Calculated properties

1. intermetallic Cu₈Li₅Zn in #12: WC (remark: doubtful: it includes the strain energy of another functional's geometry) energy of mixing from Cu4Zn3 and Cu4Li3 in the Immm structure -17.47 meV/atom